First-principles data

Q: What does Vashishta (force field) give for 3C-SiC (applied [110]–[001] shear of +0.75%)?
A: The energy relative to the unstrained cell is 0.249 meV/atom and the shear stress is 1.027 GPa.

Task: estimate the PBEsol result for zinc-blende BeTe (under biaxial strain of -1.2% in the (110) plane).
Answer: energy relative to the unstrained cell 3.029 meV/atom and mean in-plane stress, positive in tension -1.694 GPa

Q: What does r²SCAN+SOC give for YbHgSn (No. 186) (under biaxial strain of +1% in the (0001) plane)?
A: The energy relative to the unstrained cell is 2.334 meV/atom and the mean in-plane stress, positive in tension is 1.279 GPa.

Q: What does r²SCAN+rVV10 give for α-GeSe (Pnma) (-1.5% biaxial strain in the (001) plane)?
A: The energy relative to the unstrained cell is 1.884 meV/atom and the mean in-plane stress, positive in tension is -0.855 GPa.

Task: estimate the PET-OMat-S (machine-learned potential) result for EuAgSeF (No. 129) (+2% [110] uniaxial strain).
Answer: energy relative to the unstrained cell 1.544 meV/atom and uniaxial stress, positive in tension 1.185 GPa

Q: What does BLYP give for YAl₃O₆ (No. 146) (+1.5% [0001] uniaxial strain)?
A: The energy relative to the unstrained cell is 1.730 meV/atom and the uniaxial stress, positive in tension is 3.723 GPa.

Task: estimate the r²SCAN+D3(BJ) result for B₂PAs (No. 122) (-4.5% [110] uniaxial strain).
Answer: energy relative to the unstrained cell 31.64 meV/atom and uniaxial stress, positive in tension -18.73 GPa

Task: estimate the LDA result for anduoite (RuAs₂) (+1% [001] uniaxial strain).
Answer: energy relative to the unstrained cell 1.097 meV/atom and uniaxial stress, positive in tension 2.395 GPa

Q: What does MACE-MPA-0 (machine-learned potential) give for B3 ZnO (under biaxial strain of +1.6% in the (110) plane)?
A: The energy relative to the unstrained cell is 4.107 meV/atom and the mean in-plane stress, positive in tension is 3.294 GPa.

Task: estimate the PET-OMAD-S (machine-learned potential) result for Mg2SeTe (R-3m) (-1.6% biaxial strain in the (0001) plane).
Answer: energy relative to the unstrained cell 3.954 meV/atom and mean in-plane stress, positive in tension -1.732 GPa

Q: What does MACE-MPA-0 (machine-learned potential) give for PtPdNi₂Si₂ (No. 99) (+1.6% [001] uniaxial strain)?
A: The energy relative to the unstrained cell is 2.069 meV/atom and the uniaxial stress, positive in tension is 3.207 GPa.

Task: estimate the PBEsol result for ordered Mg₀.₅Zn₀.₅O (No. 164) (+0.5% [0001] uniaxial strain).
Answer: energy relative to the unstrained cell 0.173 meV/atom and uniaxial stress, positive in tension 1.380 GPa